{"formula": "ZnS", "sg": "P63mc", "case": "+1.6% biaxial strain in the (0001) plane, other dimensions held", "xc": "DFT (PBEsol)", "hole eff. mass (directional harmonic avg.) [m_e]": 0.383, "energy relative to the unstrained structure [meV atom⁻¹]": 4.889, "direction-averaged in-plane stress σip (positive for tension) [GPa]": 2.858, "lab value": "unstrained ZnS (phase not stated): hole mass = 0.58 m_e (300 K, zincblende and wurtzite not distinguished)"}
{"formula": "In₃AlSc₂N₆", "sg": "C2/m, No. 12", "case": "+2.25% shear strain between [100] and [010]", "xc": "DFT (r2SCAN)", "hole eff. mass (directional harmonic avg.) [m_e]": 0.510, "energy relative to the unstrained structure [meV atom⁻¹]": 2.541, "stress in shear [GPa]": 3.123}
{"formula": "TiLaKO₄", "sg": "I4mm, No. 107", "xc": "DFT (PBEsol)", "hole eff. mass (directional harmonic avg.) [m_e]": 2.032}
{"formula": "3C-SiC", "sg": "F4̄3m, No. 216", "case": "-1.2% uniaxial strain along [001]", "xc": "WC", "hole eff. mass (directional harmonic avg.) [m_e]": 0.550, "energy relative to the unstrained structure [meV atom⁻¹]": 1.680, "σ (uniaxial, tension positive) [GPa]": -3.746, "lab value": "unstrained SiC (3C, F-43m): hole mass = 0.45 m_e"}
{"formula": "V₂ZnO₆", "sg": "C2, No. 5", "case": "+1.5% uniaxial strain along [001]", "xc": "DFT (PBE)", "remark": "doubtful", "hole eff. mass (directional harmonic avg.) [m_e]": 2.768}
{"formula": "CrO₃", "sg": "Ama2, No. 40", "xc": "PBE+D3(BJ)", "remark": "doubtful", "hole eff. mass (directional harmonic avg.) [m_e]": 2.548}
{"formula": "ordered In₀.₅Ga₀.₅Te", "case": "sheet", "xc": "DFT (PBEsol)", "remark": "doubtful", "hole eff. mass (directional harmonic avg.) [m_e]": 0.234}
{"formula": "Zn₂MgCdSe₄", "sg": "P4̄2m, No. 111", "case": "+2.4% biaxial strain in the (110) plane, other dimensions held", "xc": "DFT (PBE)", "hole eff. mass (directional harmonic avg.) [m_e]": 0.259, "energy relative to the unstrained structure [meV atom⁻¹]": 9.888, "direction-averaged in-plane stress σip (positive for tension) [GPa]": 2.570}
{"formula": "AgK₅S₃", "sg": "P6̄2m, No. 189", "case": "on the lattice of K5AgSe3", "xc": "DFT-LDA", "remark": "doubtful", "hole eff. mass (directional harmonic avg.) [m_e]": 7.090}
{"formula": "AlLuSi₂O₇", "sg": "C2/c, No. 15", "xc": "DFT (PBEsol)", "remark": "doubtful", "hole eff. mass (directional harmonic avg.) [m_e]": 2.156}
{"formula": "TiZr₂HfO₈", "sg": "I4̄, No. 82", "case": "+3% uniaxial strain along [001]", "xc": "revTPSS", "hole eff. mass (directional harmonic avg.) [m_e]": 1.576}
{"formula": "Zn₂MgO₃", "sg": "Imm2, No. 44", "case": "-2% uniaxial strain along [010]", "xc": "DFT (PBE)", "remark": "doubtful", "hole eff. mass (directional harmonic avg.) [m_e]": 0.678}
{"formula": "Ta₂LiRbO₆", "sg": "Fm3̄m, No. 225", "xc": "DFT (PBE)", "remark": "doubtful", "hole eff. mass (directional harmonic avg.) [m_e]": 1.523}
{"formula": "AlGaInP₃", "sg": "Cm, No. 8", "xc": "rev-vdW-DF2", "hole eff. mass (directional harmonic avg.) [m_e]": 0.248}
{"formula": "Pb₂Cd₄S₃Se₃", "sg": "P3m1, No. 156", "xc": "DFT (r2SCAN)", "hole eff. mass (directional harmonic avg.) [m_e]": 0.910}
{"formula": "AlSc₂N₃", "sg": "C2/m, No. 12", "xc": "DFT-LDA", "hole eff. mass (directional harmonic avg.) [m_e]": 0.401}
{"formula": "MoS₃", "case": "sheet, +1.5% uniaxial strain along a shortest lattice vector, other dimensions held", "xc": "DFT (PBE)", "remark": "doubtful: the cells may differ in a second way, such as a distortion that only some of them made, so their differences needn't come from the stated change", "hole eff. mass (directional harmonic avg.) [m_e]": 4.773, "energy relative to the unstrained structure [meV atom⁻¹]": 0.513}
{"formula": "TiHfSr₂O₆", "sg": "P4/mmm, No. 123", "case": "at 5 GPa", "xc": "DFT (PBE)", "remark": "doubtful", "hole eff. mass (directional harmonic avg.) [m_e]": 1.276}
{"formula": "ZrHfO4", "sg": "P21/m", "case": "on the lattice of ZrTiO4", "xc": "DFT (PBEsol)", "remark": "doubtful", "hole eff. mass (directional harmonic avg.) [m_e]": 1.201}
{"formula": "SnZn₂GeO₆", "sg": "R3, No. 146", "xc": "AM05", "remark": "doubtful", "hole eff. mass (directional harmonic avg.) [m_e]": 2.897}
{"formula": "PbSiO₃", "sg": "Pm3̄m, No. 221", "case": "-0.8% biaxial strain in the (111) plane", "xc": "GLLB-SC", "hole eff. mass (directional harmonic avg.) [m_e]": 0.589}
{"formula": "MgSr₂Ge₂O₇ melilite", "case": "+1% uniaxial strain along [001]", "xc": "DFT (PBEsol)", "remark": "doubtful", "hole eff. mass (directional harmonic avg.) [m_e]": 5.589}
{"formula": "SnK₄S₄", "sg": "P4̄3m, No. 215", "case": "+0.75% biaxial strain in the (001) plane", "xc": "RPBE", "remark": "doubtful", "hole eff. mass (directional harmonic avg.) [m_e]": 6.129}
{"formula": "BaSrTi2O6", "sg": "Fm-3m", "case": "+1.12% shear strain between [001] and [110]", "xc": "optB88-vdW", "hole eff. mass (directional harmonic avg.) [m_e]": 1.149, "energy relative to the unstrained structure [meV atom⁻¹]": 0.608, "stress in shear [GPa]": 1.375}